First-principles data

We ran DFT (r2SCAN) on the (0001) surface of rhombohedral CaCu₂Al (R3̄m) and found that its surface energy σ is 1.06 J m-2. When orthorhombic GeSeS (I2₁2₁2₁) is calculated with DFT (r2SCAN), the enthalpy of formation is -0.35 eV/atom. We ran DFT (r2SCAN) on Zr4Ir2N (Fd-3m) and found that its elastic shear modulus is 79 GPa and its Young's modulus of elasticity is 210 GPa. When the (112̄) surface of monoclinic Ni₃Pt₇ (C2/m) is calculated with RPBE (remark: on (11−2), next to Ni and Pt), the RPBE activation energy for N₂* dissociation is 2.74 eV, the Ea(N₂(g) dissociative adsorption, RPBE) is 2.66 eV, the DFT-RPBE energy of side-by-side N₂ dissociation products is 1.06 eV and the transition-state energy ETS for dissociative adsorption of N₂ with the RPBE functional is 2.662 eV. When the (321) surface of cubic W₃Re (Pm3̄n) is calculated with DFT (r2SCAN), the vacuum work function is 4.45 eV. We ran DFT (r2SCAN) on the (112̄3) surface of hexagonal Ta₂V₃Si (P6₃/mmc) and found that its surface energy σ is 2.91 J m-2. We ran DFT (r2SCAN) on monoclinic LuMnSn₂ (P2₁/m) and found that its magnetic moment per atom is 0.00 μB/atom. When the (031) surface of orthorhombic V₂IrB₂ (Pnnm) is calculated with DFT (r2SCAN), the surface energy σ is 2.99 J m-2.